Co3AgAl4 [P3m1] by v2-sregTM → density of states within about 0.2 eV of the Fermi energy 0.615 states/eV per atom, spin polarisation in the vicinity of the Fermi level -38.54 %, highest spin moment of any atom 1.638 μ_B